Computed values

interface of In₀.₂₅Al₀.₇₅As₀.₉₃₇₅P₀.₀₆₂₅ with In₀.₃₇₅Al₀.₆₂₅As₀.₅P₀.₅, coherently strained to (001)-oriented GaAs₀.₆₈₇₅Sb₀.₃₁₂₅ by HSE06+SOC -> CBO (In₀.₃₇₅Al₀.₆₂₅As₀.₅P₀.₅ − In₀.₂₅Al₀.₇₅As₀.₉₃₇₅P₀.₀₆₂₅) -0.051 eV, VBO (In₀.₂₅Al₀.₇₅As₀.₉₃₇₅P₀.₀₆₂₅ − In₀.₃₇₅Al₀.₆₂₅As₀.₅P₀.₅) 0.094 eV, computed band gap Eg of In₀.₂₅Al₀.₇₅As₀.₉₃₇₅P₀.₀₆₂₅ 1.878 eV, computed band gap Eg of In₀.₃₇₅Al₀.₆₂₅As₀.₅P₀.₅ 1.921 eV
interface of LaLu₀.₇₅Al₀.₂₅O₃ with Ba₀.₅Ca₀.₅Zr₀.₂₅Sn₀.₇₅O₃, coherently strained to (001)-oriented Ba₀.₅Ca₀.₅Zr₀.₂₅Sn₀.₇₅O₃ by a dielectric-dependent hybrid+SOC (remark: this method failed a lab check: barrier for electrons) -> CBO (Ba0.5Ca0.5Zr0.25Sn0.75O3 − LaLu0.75Al0.25O3) -2.457 eV
interface of AlSb₀.₄₃₇₅As₀.₅₆₂₅ with In₀.₂₅Ga₀.₇₅As₀.₈₁₂₅Sb₀.₁₈₇₅, coherently strained to (001)-oriented InP by HSE06+SOC -> CBO (In0.25Ga0.75As0.8125Sb0.1875 − AlSb0.4375As0.5625) -0.693 eV, VBO (AlSb0.4375As0.5625 − In0.25Ga0.75As0.8125Sb0.1875) -0.301 eV, computed band gap Eg of AlSb0.4375As0.5625 1.553 eV, computed band gap Eg of In₀.₂₅Ga₀.₇₅As₀.₈₁₂₅Sb₀.₁₈₇₅ 0.558 eV
InAs/In0.875Al0.125As0.5625P0.4375 on InAs(001) by HSE06+SOC -> CBO (In₀.₈₇₅Al₀.₁₂₅As₀.₅₆₂₅P₀.₄₃₇₅ − InAs) 0.359 eV, VBO (InAs − In₀.₈₇₅Al₀.₁₂₅As₀.₅₆₂₅P₀.₄₃₇₅) 0.120 eV, computed band gap Eg of InAs 0.300 eV, computed band gap Eg of In₀.₈₇₅Al₀.₁₂₅As₀.₅₆₂₅P₀.₄₃₇₅ 0.779 eV
In0.3125Ga0.6875As0.375P0.625/GaAs0.8125P0.1875 on GaAs(110) by HSE06+SOC -> CBO (GaAs₀.₈₁₂₅P₀.₁₈₇₅ − In₀.₃₁₂₅Ga₀.₆₈₇₅As₀.₃₇₅P₀.₆₂₅) 0.006 eV, VBO (In₀.₃₁₂₅Ga₀.₆₈₇₅As₀.₃₇₅P₀.₆₂₅ − GaAs₀.₈₁₂₅P₀.₁₈₇₅) -0.177 eV, computed band gap Eg of In₀.₃₁₂₅Ga₀.₆₈₇₅As₀.₃₇₅P₀.₆₂₅ 1.603 eV, computed band gap Eg of GaAs₀.₈₁₂₅P₀.₁₈₇₅ 1.433 eV
interface of ZnTe₀.₄₃₇₅S₀.₅₆₂₅ with MgS, coherently strained to (001)-oriented GaAs by HSE06+SOC -> CBO (MgS − ZnTe0.4375S0.5625) 0.233 eV, VBO (ZnTe0.4375S0.5625 − MgS) 2.102 eV, computed band gap Eg of ZnTe0.4375S0.5625 2.200 eV, computed band gap Eg of MgS 4.534 eV
interface of Cd₀.₁₂₅Zn₀.₈₇₅Se with ZnTe₀.₁₂₅Se₀.₈₇₅, coherently strained to (001)-oriented GaAs by HSE06+SOC -> CBO (ZnTe0.125Se0.875 − Cd0.125Zn0.875Se) 0.149 eV, VBO (Cd0.125Zn0.875Se − ZnTe0.125Se0.875) -0.217 eV, computed band gap Eg of Cd0.125Zn0.875Se 2.139 eV, computed band gap Eg of ZnTe0.125Se0.875 2.072 eV
Hg0.3125Cd0.6875S/Cd0.25Mg0.75S0.4375Se0.5625 on InP(001) by HSE06+SOC -> CBO (Cd₀.₂₅Mg₀.₇₅S₀.₄₃₇₅Se₀.₅₆₂₅ − Hg₀.₃₁₂₅Cd₀.₆₈₇₅S) 1.245 eV, VBO (Hg₀.₃₁₂₅Cd₀.₆₈₇₅S − Cd₀.₂₅Mg₀.₇₅S₀.₄₃₇₅Se₀.₅₆₂₅) 0.387 eV, computed band gap Eg of Hg₀.₃₁₂₅Cd₀.₆₈₇₅S 1.474 eV, computed band gap Eg of Cd₀.₂₅Mg₀.₇₅S₀.₄₃₇₅Se₀.₅₆₂₅ 3.106 eV
interface of InSb with Mg₀.₈₁₂₅Zn₀.₁₈₇₅Te, coherently strained to (110)-oriented InSb by HSE06+SOC (remark: this method failed a lab check: barrier for electrons) -> CBO (Mg0.8125Zn0.1875Te − InSb) 1.135 eV
interface of GaAs₀.₅₆₂₅P₀.₃₁₂₅Sb₀.₁₂₅ with Zn₀.₁₈₇₅Cd₀.₃₁₂₅Mg₀.₅S, coherently strained to (110)-oriented Ge by HSE06+SOC (remark: this method failed a lab check: barrier for electrons) -> CBO (Zn₀.₁₈₇₅Cd₀.₃₁₂₅Mg₀.₅S − GaAs₀.₅₆₂₅P₀.₃₁₂₅Sb₀.₁₂₅) -0.110 eV
interface of SrHf₀.₇₅Zr₀.₂₅O₃ with LaScO₃, coherently strained to (001)-oriented SrZrO₃ by a dielectric-dependent hybrid+SOC (remark: this method failed a lab check: barrier for electrons) -> CBO (LaScO3 − SrHf0.75Zr0.25O3) 0.333 eV
interface of AlSb₀.₂₅P₀.₇₅ with Ga₀.₃₁₂₅In₀.₆₈₇₅P, coherently strained to (110)-oriented GaAs by HSE06+SOC -> CBO (Ga0.3125In0.6875P − AlSb0.25P0.75) 0.136 eV, VBO (AlSb0.25P0.75 − Ga0.3125In0.6875P) 0.018 eV, computed band gap Eg of AlSb0.25P0.75 1.540 eV, computed band gap Eg of Ga0.3125In0.6875P 1.693 eV
interface of Ga₀.₅Al₀.₅Sb with GaSb, coherently strained to (110)-oriented In₀.₁₂₅Ga₀.₈₇₅Sb by HSE06+SOC -> CBO (GaSb − Ga0.5Al0.5Sb) -0.441 eV, VBO (Ga0.5Al0.5Sb − GaSb) -0.243 eV, computed band gap Eg of Ga0.5Al0.5Sb 1.135 eV, computed band gap Eg of GaSb 0.451 eV
interface of AlSb₀.₅₆₂₅As₀.₄₃₇₅ with Ga₀.₁₂₅In₀.₈₇₅P, coherently strained to (001)-oriented InP by HSE06+SOC -> CBO (Ga0.125In0.875P − AlSb0.5625As0.4375) -0.594 eV, VBO (AlSb0.5625As0.4375 − Ga0.125In0.875P) 0.460 eV, computed band gap Eg of AlSb0.5625As0.4375 1.480 eV, computed band gap Eg of Ga0.125In0.875P 1.345 eV
interface of Ga₀.₄₃₇₅In₀.₅₆₂₅As with In₀.₄₃₇₅Ga₀.₅₆₂₅As₀.₅₆₂₅Sb₀.₄₃₇₅, coherently strained to (001)-oriented InP by HSE06+SOC -> CBO (In0.4375Ga0.5625As0.5625Sb0.4375 − Ga0.4375In0.5625As) 0.272 eV, VBO (Ga0.4375In0.5625As − In0.4375Ga0.5625As0.5625Sb0.4375) -0.460 eV, computed band gap Eg of Ga0.4375In0.5625As 0.601 eV, computed band gap Eg of In₀.₄₃₇₅Ga₀.₅₆₂₅As₀.₅₆₂₅Sb₀.₄₃₇₅ 0.412 eV
interface of BaGeO₃ with SrHfO₃, coherently strained to (001)-oriented NdScO₃ by a dielectric-dependent hybrid+SOC (remark: this method failed a lab check: barrier for electrons) -> CBO (SrHfO₃ − BaGeO₃) 3.908 eV
interface of GaN with Ga₀.₅Al₀.₅N, coherently strained to (0001)-oriented Al₀.₂₅Ga₀.₇₅N by HSE06+SOC -> CBO (Ga0.5Al0.5N − GaN) 0.572 eV, computed band gap Eg of GaN 3.259 eV, computed band gap Eg of Ga0.5Al0.5N 4.231 eV
interface of Y₀.₅La₀.₅ScO₃ with Pb₀.₅Ba₀.₅TiO₃, coherently strained to (001)-oriented SrZr₀.₂₅Ti₀.₇₅O₃ by a dielectric-dependent hybrid+SOC (remark: this method failed a lab check: barrier for electrons) -> CBO (Pb0.5Ba0.5TiO3 − Y0.5La0.5ScO3) -2.891 eV
interface of LaSc₀.₇₅Ga₀.₂₅O₃ with SrSnO₃, coherently strained to (001)-oriented SrHf₀.₂₅Sn₀.₇₅O₃ by a dielectric-dependent hybrid+SOC (remark: this method failed a lab check: barrier for electrons) -> CBO (SrSnO3 − LaSc0.75Ga0.25O3) -2.697 eV
interface of Zn₀.₆₈₇₅Mg₀.₃₁₂₅S₀.₆₂₅Te₀.₃₇₅ with ZnSe, coherently strained to (001)-oriented GaAs by HSE06+SOC -> CBO (ZnSe − Zn₀.₆₈₇₅Mg₀.₃₁₂₅S₀.₆₂₅Te₀.₃₇₅) -0.271 eV, VBO (Zn₀.₆₈₇₅Mg₀.₃₁₂₅S₀.₆₂₅Te₀.₃₇₅ − ZnSe) 0.435 eV, computed band gap Eg of Zn₀.₆₈₇₅Mg₀.₃₁₂₅S₀.₆₂₅Te₀.₃₇₅ 2.154 eV, computed band gap Eg of ZnSe 2.318 eV
GaSb/Al0.8125Ga0.1875Sb on GaSb(110) by HSE06+SOC -> CBO (Al₀.₈₁₂₅Ga₀.₁₈₇₅Sb − GaSb) 0.427 eV, VBO (GaSb − Al₀.₈₁₂₅Ga₀.₁₈₇₅Sb) 0.339 eV, computed band gap Eg of GaSb 0.593 eV, computed band gap Eg of Al₀.₈₁₂₅Ga₀.₁₈₇₅Sb 1.359 eV
interface of β-Al₀.₂₅In₀.₅Ga₁.₂₅O₃ with β-Al₁.₂₅In₀.₅Ga₀.₂₅O₃, coherently strained to (010)-oriented β-Al₀.₂₅In₀.₅Ga₁.₂₅O₃ by a dielectric-dependent hybrid+SOC -> CBO (β-Al₁.₂₅In₀.₅Ga₀.₂₅O₃ − β-Al₀.₂₅In₀.₅Ga₁.₂₅O₃) 0.663 eV, computed band gap Eg of β-Al₀.₂₅In₀.₅Ga₁.₂₅O₃ 4.544 eV, computed band gap Eg of β-Al₁.₂₅In₀.₅Ga₀.₂₅O₃ 5.431 eV
interface of Ge₀.₆₅₆₂₅Si₀.₃₄₃₇₅ with Ge₀.₄₀₆₂₅Si₀.₅₉₃₇₅, coherently strained to (110)-oriented Si₀.₅Ge₀.₅ by HSE06+SOC -> CBO (Ge0.40625Si0.59375 − Ge0.65625Si0.34375) -0.110 eV, VBO (Ge0.65625Si0.34375 − Ge0.40625Si0.59375) 0.232 eV, computed band gap Eg of Ge0.65625Si0.34375 0.880 eV, computed band gap Eg of Ge0.40625Si0.59375 1.002 eV
interface of AlN with Ga0.9375Al0.0625N, coherently strained to (0001)-oriented Ga0.9375Al0.0625N by HSE06+SOC -> CBO (Ga0.9375Al0.0625N − AlN) -1.292 eV, computed band gap Eg of AlN 5.115 eV, computed band gap Eg of Ga0.9375Al0.0625N 3.355 eV
interface of Al₀.₇₅Ga₀.₂₅As₀.₃₇₅Sb₀.₆₂₅ with Al₀.₃₇₅Ga₀.₆₂₅As₀.₃₇₅Sb₀.₆₂₅, coherently strained to (001)-oriented InP by HSE06+SOC -> CBO (Al₀.₃₇₅Ga₀.₆₂₅As₀.₃₇₅Sb₀.₆₂₅ − Al₀.₇₅Ga₀.₂₅As₀.₃₇₅Sb₀.₆₂₅) -0.079 eV, VBO (Al₀.₇₅Ga₀.₂₅As₀.₃₇₅Sb₀.₆₂₅ − Al₀.₃₇₅Ga₀.₆₂₅As₀.₃₇₅Sb₀.₆₂₅) -0.167 eV, computed band gap Eg of Al₀.₇₅Ga₀.₂₅As₀.₃₇₅Sb₀.₆₂₅ 1.409 eV, computed band gap Eg of Al₀.₃₇₅Ga₀.₆₂₅As₀.₃₇₅Sb₀.₆₂₅ 1.163 eV
interface of Bi₀.₅La₀.₅InO₃ with KTaO₃, coherently strained to (001)-oriented KTaO₃ by a dielectric-dependent hybrid+SOC (remark: this method failed a lab check: barrier for electrons) -> CBO (KTaO3 − Bi0.5La0.5InO3) -1.083 eV
interface of Ga₀.₂₅Al₀.₇₅P with AlP, coherently strained to (001)-oriented GaAs by HSE06+SOC -> CBO (AlP − Ga0.25Al0.75P) -0.122 eV, VBO (Ga0.25Al0.75P − AlP) 0.160 eV, computed band gap Eg of Ga0.25Al0.75P 1.848 eV, computed band gap Eg of AlP 1.886 eV
interface of Ge with In₀.₅Al₀.₁₈₇₅Ga₀.₃₁₂₅P, coherently strained to (110)-oriented Ge by HSE06+SOC (remark: this method failed a lab check: barrier for electrons) -> CBO (In₀.₅Al₀.₁₈₇₅Ga₀.₃₁₂₅P − Ge) 0.306 eV
interface of GaSb₀.₅₆₂₅As₀.₄₃₇₅ with Al₀.₄₃₇₅In₀.₅₆₂₅As, coherently strained to (110)-oriented InP by HSE06+SOC -> CBO (Al0.4375In0.5625As − GaSb0.5625As0.4375) -0.078 eV, VBO (GaSb0.5625As0.4375 − Al0.4375In0.5625As) 0.682 eV, computed band gap Eg of GaSb0.5625As0.4375 0.695 eV, computed band gap Eg of Al0.4375In0.5625As 1.299 eV
interface of InP₀.₃₇₅As₀.₆₂₅ with Al₀.₁₂₅In₀.₈₇₅As, coherently strained to (110)-oriented AlP₀.₃₁₂₅Sb₀.₆₈₇₅ by HSE06+SOC -> CBO (Al0.125In0.875As − InP0.375As0.625) 0.009 eV, VBO (InP0.375As0.625 − Al0.125In0.875As) -0.109 eV, computed band gap Eg of InP0.375As0.625 0.712 eV, computed band gap Eg of Al0.125In0.875As 0.612 eV
β-Ga2O3/β-AlIn0.5Ga0.5O3 on β-In0.25Ga1.75O3(010) by a dielectric-dependent hybrid+SOC -> CBO (β-AlIn₀.₅Ga₀.₅O₃ − β-Ga₂O₃) 0.159 eV, computed band gap Eg of β-Ga₂O₃ 4.856 eV, computed band gap Eg of β-AlIn₀.₅Ga₀.₅O₃ 5.085 eV
interface of Zn0.8125Mg0.1875O with ZnO, coherently strained to (10−10)-oriented Zn0.8125Mg0.1875O by HSE06+SOC -> CBO (ZnO − Zn0.8125Mg0.1875O) -0.231 eV, computed band gap Eg of Zn0.8125Mg0.1875O 2.846 eV, computed band gap Eg of ZnO 2.472 eV